{"compound": "Cs3AgF4(100) surface", "space_group": "Immm", "system": "t_film = 10.1 Å", "method": "DFT (r2SCAN)", "theoretical band gap [eV]": 1.86}
{"compound": "LaCo2GeN", "space_group": "Cmcm", "method": "HSEsol", "density of states within about 0.4 eV of the Fermi level [states/eV per atom]": 0.275, "spin polarisation near the Fermi level [%]": 1.74, "largest spin moment on one atom [μB]": 1.870}
{"compound": "CrPdAs(010) surface", "space_group": "Pnma", "system": "t_film = 3.8 Å", "method": "DFT (PBEsol)", "density of states within about 0.2 eV of the Fermi level [states/eV per atom]": 0.780, "spin polarisation near the Fermi level [%]": 33.42, "largest spin moment on one atom [μB]": 3.145}
{"compound": "CrB-type vanadium monoboride(100) surface", "space_group": "Cmcm", "system": "t_film = 9.0 Å", "method": "PET-OMAD-S (machine-learned potential)", "surface energy [J/m²]": 4.33}
{"compound": "Y8CP3Se3", "space_group": "R-3m", "system": "neutral He interstitial, 30-atom cell, from the pure elements", "method": "SCAN+rVV10", "remark": "doubtful: it includes the strain energy of another functional's geometry", "defect formation energy [eV]": 0.82}
{"compound": "Ag2PbGeS4", "space_group": "Ama2", "system": "Br atom occupying a S lattice site (Br_S) (site 3 of 3), 4.17% Br-doped", "method": "hybrid DFT (HSE06)", "theoretical widest gap near the Fermi level [eV]": 1.563, "theoretical gap between filled and empty levels [eV]": 0.000, "measured": "undoped Ag2PbGeS4 (orthorhombic, Ama2): band gap = 1.68 eV"}
{"compound": "YMgZn11", "space_group": "P1", "system": "dopants on mutually distant sites", "method": "hybrid DFT (HSE06)", "remark": "doubtful: it includes the strain energy of another functional's geometry", "interaction energy of the pair (negative for attraction) [eV]": -0.016}
{"compound": "Bi3InSb2Te9", "space_group": "Cm", "method": "SevenNet-0+D3(BJ) (machine-learned potential)", "lowest optical phonon at the zone centre (negative if imaginary) [cm⁻¹]": 29.44}
{"compound": "Pt4Se3S", "space_group": "P-1", "method": "SCAN", "remark": "doubtful: it includes the strain energy of another functional's geometry", "energy of formation [eV per atom]": -0.42}
{"compound": "TlAsSe3", "space_group": "P21", "system": "(100) surface, 14.3 Å film", "method": "HISS", "theoretical smallest direct gap [eV]": 1.689}
{"compound": "Ba2CuWO6", "space_group": "I4/mmm", "system": "N atom occupying an O lattice site (N_O) (5-fold site), 1 of 24 replaced", "method": "DFT (PBEsol)", "remark": "doubtful", "substitution energy [eV]": 4.37}
{"compound": "silver indium selenide (AgInSe2)", "space_group": "Pna2_1", "system": "(010) face, t_film = 4.3 Å", "method": "optB86b-vdW", "theoretical band gap [eV]": 1.57, "measured": "bulk AgInSe2 (I-42d): band gap = 1.18 eV"}
{"compound": "Rb2TaSCl5", "space_group": "I4mm", "system": "Sb atom occupying a S lattice site (Sb_S), 1 of 4 replaced", "method": "DFT (r2SCAN)", "lattice constant a [Å]": 7.124, "lattice constant c [Å]": 10.47, "mean distance from the doped site to its nearest neighbour [Å]": 2.640, "change in volume per atom [%]": 2.812}
{"compound": "ruthenium (Ru)", "space_group": "R-3m", "system": "(0001) face, t_film = 17.1 Å", "method": "r2SCAN+SOC", "density of states within about 0.2 eV of the Fermi level [states/eV per atom]": 0.967}
{"compound": "W2Se3Te", "space_group": "P2/m", "system": "atomically thin sheet, layer count 2", "method": "sX-LDA", "electron affinity [eV]": 3.69}
{"compound": "Hf2IrSi2", "space_group": "P4/mbm", "system": "(100) surface, 6.2 Å film", "method": "rev-vdW-DF2", "density of states within about 0.2 eV of the Fermi level [states/eV per atom]": 0.632}
{"compound": "Ge2C3", "space_group": "Cm", "method": "DFT (PBEsol)", "energy of formation [eV per atom]": 0.63}
{"compound": "La2Pd3Ge5", "space_group": "C2/c", "system": "neutral Ge-on-Pd antisite (5-fold site), 40-atom cell, from the pure elements", "method": "hybrid DFT (HSE06)", "remark": "doubtful: it includes the strain energy of another functional's geometry", "defect formation energy [eV]": 2.17}
{"compound": "ScPdZn4", "space_group": "F-43m", "system": "neutral missing Zn atom (v_Zn), pure-element reservoirs, 24-atom supercell", "method": "MACE-MPA-0 (machine-learned potential)", "defect formation energy [eV]": 0.16}
{"compound": "Y4CBi2", "space_group": "Fmmm", "method": "MACE-MPA-0 (machine-learned potential)", "volume [Å³ per atom]": 26.8}
{"compound": "AlB2N2P(100) surface", "space_group": "I-4m2", "system": "t_film = 8.9 Å", "method": "DFT (LDA)", "remark": "doubtful: it includes the strain energy of another functional's geometry", "surface energy [J/m²]": 1.63}
{"compound": "La4YIn5", "space_group": "P4/mmm", "method": "DFT (r2SCAN)", "volume [Å³ per atom]": 30.0}
{"compound": "Ag6Al", "space_group": "R-3", "system": "(0001) surface, 11.6 Å film", "method": "PET-OMat-S (machine-learned potential)", "surface energy [J/m²]": 0.79}
{"compound": "cadmium selenide (CdSe)", "space_group": "P4_2/mnm", "method": "B1WC", "onset of strong absorption (10 per μm) [eV]": 3.075, "refractive index at 193 nm": 2.137, "extinction coefficient at 193 nm": 1.321, "measured": "CdSe (P63mc): refractive index = 2.542 (at 1014 nm)"}